Calculated properties

r2SCAN on HSE06 geometries gives Sn on Al's site in α-Al2O3 (space group R-3c) (charge 0, spin 1/2, about C3 symmetry) (remark: this charge is never the stable one) a net spin on all the Al atoms of 0.01 electrons, a net spin on all the O atoms of 0.59 electrons and a net spin on all the Sn atoms of 0.40 electrons.